Crystal  Symmetry  Theory  Strongest IR peak position [cm⁻¹]  Intensity of the strongest infrared line [km/mol]  Total intensity of the IR-active modes [km/mol]  Highest polar LO phonon frequency [cm⁻¹]
Bi2Ni4Ti3Sb2  I-42m, No. 121  DFT-r2SCAN  250  1618  3969  290
HoTeO3Cl  Pnma, No. 62  DFT-r2SCAN  657  947  3502  851
Na6(PO4)2·H2O  C2/c, No. 15  DFT-r2SCAN  3227  2855  10627  3272
Cs2PoBr6  Fm-3m  r2SCAN+rVV10 and r2SCAN  176  652  773  200
Mn3ZnO10  P1, No. 1  r2SCAN+U+rVV10 and HSE06  466  2628  9963  1602
HgGeSe  Pmn21, No. 31  r2SCAN+rVV10 and r2SCAN  158  268  595  236
Sn2Zn2AsP3  C2, No. 5  DFT-r2SCAN  316  608  2171  352
ytterbium oxychloride  R-3m, No. 166  r2SCAN+rVV10 and HSE06  396  820  1188  534
lithia  P42/mnm, No. 136  DFT-r2SCAN  567  447  1350  780
MnYTeO6  C2/c, No. 15  r2SCAN+U and HSE06  510  1183  7103  781
CsGdMo2O8  P2/c  r2SCAN and HSE06  762  2412  8528  966
3R-tungsten disulphide  R3m, No. 160  r2SCAN+rVV10 and r2SCAN  356  6.39  8.72  438
SnAu2CaSe4  I222, No. 23  r2SCAN+rVV10 and r2SCAN  204  401  1071  245
Y2VO8As  I-4m2, No. 119  DFT-r2SCAN  791  3891  9888  953
AuAgS4  P2/c, No. 13  DFT-r2SCAN  328  86.5  440  480
sodium magnesium fluoride  Pnma, No. 62  DFT-r2SCAN  482  159  1090  596
MnSr2Si2O7  P-421m, No. 113  r2SCAN+U and HSE06  904  1523  6895  1068
NaCdSb  Pnma  r2SCAN+rVV10 and r2SCAN  126  165  621  170
calcium chloride hydroxide  P63mc, No. 186  DFT-r2SCAN  659  452  1412  3752
orthorhombic cordierite Al4Mg2Si5O18  -  DFT-r2SCAN  904  3435  20639  1240
barium tetrafluoroborate  R-3m, No. 166  DFT-r2SCAN  1014  2333  4363  1233
NiLa4LiO8  Cmmm, No. 65  r2SCAN+U and HSE06  266  2591  11565  725
CrZnP2O7  P-1, No. 2  r2SCAN+U and HSE06  1042  1865  8283  1257
Ag3PSe4  P-43n  DFT-r2SCAN  385  848  1173  397
V4SnO12  C2, No. 5  DFT-r2SCAN  683  7285  19856  1075
tetragonal AIS  -  DFT-r2SCAN  273  382  1061  344
Mg2Ta2O7  P-1  DFT-r2SCAN  595  2358  11673  950
CsPt2Se3  R-3m  r2SCAN+rVV10 and r2SCAN  228  71.4  203  232
Zn2TiF8  C2/m  DFT-r2SCAN  559  1016  4364  704
boron subarsenide  R-3m, No. 166  DFT-r2SCAN  981  121  340  984
Hg2P3Cl  C2/c, No. 15  DFT-r2SCAN  113  201  725  441
Fe2La2SrO7  I4mm, No. 107  r2SCAN+U and HSE06  263  2405  12279  717